When ZnIn2GeO6 (R3) is calculated with DFT (r2SCAN), the formation energy is -1.77 eV per atom.
We ran r2SCAN+rVV10 on TmBiPo₃ (R-3m) (nonmagnetic calculation) and found that its formation energy is -0.69 eV per atom.
When Sr4GeN4 (C2/c) is calculated with DFT (r2SCAN), the formation energy is -0.77 eV per atom.
When Tl₇AgTi₈W₈O₄₀F₈ (Cm) is calculated with HSEsol, the formation energy is -2.43 eV per atom.
When Fe₂In₂S₅ (P2/c) is calculated with r2SCAN+rVV10, the formation energy is -0.56 eV per atom.
We ran hybrid DFT (HSE06) on cubic double perovskite Sr₂AlSbO₆ and found that its formation energy is -2.59 eV per atom.
We ran hybrid DFT (HSE06) on TlY(BO₃)₂ (R-3) and found that its formation energy is -2.41 eV per atom.
We ran DFT (r2SCAN) on BiTiNbO₆ (P1) and found that its formation energy is -2.63 eV per atom.
We ran DFT (r2SCAN) on Fe₄CoAl₂ (R-3m) and found that its formation energy is -0.20 eV per atom.
We ran DFT (r2SCAN) on BaRh₆B₄ (P6/mmm) and found that its formation energy is -0.43 eV per atom.
We ran DFT (r2SCAN) on BaAg₅ (P6/mmm) and found that its formation energy is -0.16 eV per atom.
When Bi₁₂AlO₂₀ (I23) is calculated with DFT (r2SCAN), the formation energy is -1.40 eV per atom.